- sanguite (potassium trichloridocuprate(II)): r2SCAN+rVV10 bulk modulus 22 GPa
- ZnAlVO4 (Imma): r2SCAN+U bulk modulus 197 GPa
- CaNiGe3 (I4mm): r²SCAN bulk modulus 88 GPa
- Ba4Cu3O6Se (Im-3m): r²SCAN bulk modulus 98 GPa
- scandium monocarbide (Pnma): r²SCAN bulk modulus 162 GPa
- BiSc6Te5 (C2/m): r2SCAN+rVV10 bulk modulus 69 GPa
- C8H8OS2 (P21): r2SCAN+rVV10 bulk modulus 13 GPa
- ZrTiCSe (P-3m1): r²SCAN bulk modulus 163 GPa